Calculated properties

Calculations on cubic Nb3Ru in No. 225 (at 5 GPa) with DFT (r2SCAN) (remark: without LO-TO splitting) yield a maximum zone-center phonon frequency (no LO-TO splitting) of 239 cm⁻¹.

Calculations on orthorhombic Zr6Cr3CuIr2 in No. 65 with DFT (PBEsol) (remark: without LO-TO splitting) yield a maximum zone-center phonon frequency (no LO-TO splitting) of 235 cm⁻¹.

With PET-MAD-S 1.6 (machine-learned potential), we obtain for orthorhombic Rb2AuF in No. 63 (remark: without LO-TO splitting) a maximum zone-center phonon frequency (no LO-TO splitting) of 242 cm⁻¹.

With DFT (PBEsol), we obtain for rhombohedral InCu2Sn4 in No. 166 (+1% biaxial strain in the (11-20) plane) (remark: without LO-TO splitting) a maximum zone-center phonon frequency (no LO-TO splitting) of 154 cm⁻¹.

Calculations on trigonal In2Al2NAs3 in No. 156 with hybrid DFT (HSE06) (remark: without LO-TO splitting) yield a maximum zone-center phonon frequency (no LO-TO splitting) of 524 cm⁻¹.

With DFT (r2SCAN), we obtain for tetragonal VAu in No. 129 (remark: without LO-TO splitting) a maximum zone-center phonon frequency (no LO-TO splitting) of 284 cm⁻¹.

With DFT (PBEsol), we obtain for rhombohedral NaAg2ScCl6 in No. 148 (+1% uniaxial strain along [1-100]) (remark: without LO-TO splitting) a maximum zone-center phonon frequency (no LO-TO splitting) of 280 cm⁻¹.

With SevenNet-l3i5+D3(BJ) (machine-learned potential), we obtain for cubic LiNbOsSi in No. 216 (remark: without LO-TO splitting) a maximum zone-center phonon frequency (no LO-TO splitting) of 425 cm⁻¹.

Calculations on cubic ordered Ge2.5Si0.5N4 in No. 216 (+0.75% biaxial strain in the (111) plane) with DFT (PBEsol) (remark: without LO-TO splitting) yield a maximum zone-center phonon frequency (no LO-TO splitting) of 839 cm⁻¹.

Calculations on orthorhombic ordered Mg0.6Zn0.2Cd0.2 in No. 44 with DFT (PBEsol) (remark: without LO-TO splitting) yield a maximum zone-center phonon frequency (no LO-TO splitting) of 278 cm⁻¹.

Calculations on A15 V3Sn in No. 223 (+0.5% biaxial strain in the (001) plane) with hybrid DFT (HSE06) (remark: without LO-TO splitting) yield a maximum zone-center phonon frequency (no LO-TO splitting) of 267 cm⁻¹.

Calculations on PrIrPt in Imma with SevenNet-l3i5 (machine-learned potential) (remark: without LO-TO splitting) yield a maximum zone-center phonon frequency (no LO-TO splitting) of 189 cm⁻¹.

Calculations on Mg2WAu3 in P4/mmm with DFT (PBEsol) (remark: without LO-TO splitting) yield a maximum zone-center phonon frequency (no LO-TO splitting) of 259 cm⁻¹.

With DFT (PBEsol), we obtain for rhombohedral Ge3C in No. 166 (+1.6% biaxial strain in the (0001) plane) (remark: without LO-TO splitting) a maximum zone-center phonon frequency (no LO-TO splitting) of 628 cm⁻¹.

With DFT (r2SCAN), we obtain for orthorhombic Ta2NbWRu2 in No. 65 (-1.5% uniaxial strain along [001]) (remark: without LO-TO splitting) a maximum zone-center phonon frequency (no LO-TO splitting) of 241 cm⁻¹.

With PET-MAD-S 1.6 (machine-learned potential), we obtain for cubic MgYCuZn in No. 216 (remark: without LO-TO splitting) a maximum zone-center phonon frequency (no LO-TO splitting) of 217 cm⁻¹.